We ran PET-OMAD-S (machine-learned potential) on CaAl2As2 (space group R-3m, No. 166) and found that its second-order elastic constant C44 is 37.03 GPa, its isotropic Poisson ratio (VRH) is 0.226, its polycrystalline longitudinal sound velocity is 5.625 km s⁻¹, its polycrystalline shear wave velocity is 3.347 km s⁻¹ and its Debye temperature (elastic) is 388.5 K.
When Cd5S3SeTe (space group R3m, No. 160) is calculated with DFT-PBEsol, the second-order elastic constant C44 is 13.09 GPa, the isotropic Poisson ratio (VRH) is 0.368, the polycrystalline longitudinal sound velocity is 3.745 km s⁻¹, the polycrystalline shear wave velocity is 1.710 km s⁻¹ and the Debye temperature (elastic) is 191.0 K.
When Mg2Sn3S3Se2 (space group R-3m, No. 166) is calculated with PET-MAD-S 1.6 (machine-learned potential), the second-order elastic constant C44 is 41.56 GPa, the isotropic Poisson ratio (VRH) is 0.276, the polycrystalline longitudinal sound velocity is 4.639 km s⁻¹, the polycrystalline shear wave velocity is 2.580 km s⁻¹ and the Debye temperature (elastic) is 300.6 K.
We ran HISS on LiCu3TiS4 (space group P-43m, No. 215) and found that its second-order elastic constant C44 is 23.59 GPa, its isotropic Poisson ratio (VRH) is 0.268, its polycrystalline longitudinal sound velocity is 4.841 km s⁻¹, its polycrystalline shear wave velocity is 2.727 km s⁻¹ and its Debye temperature (elastic) is 340.9 K.